Calculated properties

Si₀.₅Ge₀.₅(100):OH,H with OH on Si and H on Ge in each dimer, alternating sides along the row, reaction Ge-H* + MoOCl4 → Ge-(MoOCl4·H)*, 1.22 nm² supercell, gas pressure 10 Pa / transition-state theory on HSE06-D3(BJ)//r2SCAN+rVV10 (remark: r2SCAN+rVV10 missed its lab check on sticking probabilities; an electron probably moves on adsorption; one random arrangement of the alloy; with estimated vibrations) / log10(k/s⁻¹) from the adsorbed state at 250 °C -1.4
SiOCH, modeled as methylated amorphous SiO₂ with 2.8 Si-CH₃ and 1.4 OH per nm², reaction O-H* + Ir(MeCp)(chd) → O-Ir(chd)* + MeCpH (Ir(MeCp)(chd) = (1,3-cyclohexadiene)(methylcyclopentadienyl)iridium), 1.45 nm² supercell, gas pressure 10 Pa / transition-state theory on optB88-vdW//r2SCAN+rVV10 (remark: not checked against measurements; one patch of a glass that a learned potential made; the slab may have a lower form) / Ea,des of the gaseous product at 250 °C (Arrhenius) 1.31 eV / log10 of the rate coefficient for desorption of the gaseous product in s⁻¹ at 250 °C 5.8